Simulation summary

HLE17 run on trigonal MgZn5S3Se3 (P3m1, trigonal) finished: directional harmonic mean hole mass ⟨1/mh*⟩⁻¹ = 0.540 m₀
PBEsol run on orthorhombic Cu2GaAlO4 (Pnnm, orthorhombic) (remark: doubtful: two programs disagree under PBEsol) finished: directional harmonic mean hole mass ⟨1/mh*⟩⁻¹ = 5.784 m₀
TM run on RbSnSb (P3m1) finished: directional harmonic mean hole mass ⟨1/mh*⟩⁻¹ = 0.219 m₀
SG4 run on tetragonal AgAlSiTe4 (I-4, tetragonal) finished: directional harmonic mean hole mass ⟨1/mh*⟩⁻¹ = 0.241 m₀
r²SCAN+rVV10+SOC run on tetragonal Mg3ZnSe4 (I-42m, tetragonal) finished: directional harmonic mean hole mass ⟨1/mh*⟩⁻¹ = 0.471 m₀
PBEsol run on rhombohedral ZnIn2SiO6 (R3, rhombohedral) finished: directional harmonic mean hole mass ⟨1/mh*⟩⁻¹ = 2.089 m₀, shear modulus (VRH average) = 62.27 GPa, Young's modulus (Voigt–Reuss–Hill average) = 162.4 GPa, elastic stiffness constant C11 = 304.9 GPa, elastic stiffness constant C12 = 143.7 GPa
rVV10 run on monoclinic HfSn2S4Se2 (Cm, monoclinic) (remark: doubtful: the gap is so narrow that the bands may be inverted) finished: directional harmonic mean hole mass ⟨1/mh*⟩⁻¹ = 0.626 m₀
mBJ run on Ca2GeO4 (Pbam) finished: directional harmonic mean hole mass ⟨1/mh*⟩⁻¹ = 2.529 m₀
rMGGAC run on trigonal KInO2 (P-3m1, trigonal) (remark: doubtful) finished: directional harmonic mean hole mass ⟨1/mh*⟩⁻¹ = 1.655 m₀
SCAN run on tetragonal MgZn4Se5 (I-4m2, tetragonal) finished: directional harmonic mean hole mass ⟨1/mh*⟩⁻¹ = 0.336 m₀
MVS run on trigonal PbCdSnSe3 (P3m1, trigonal) finished: directional harmonic mean hole mass ⟨1/mh*⟩⁻¹ = 0.399 m₀
r2SCAN run on hexagonal Sr3BAsO3 (P63/mmc, hexagonal) (remark: doubtful) finished: directional harmonic mean hole mass ⟨1/mh*⟩⁻¹ = 1.130 m₀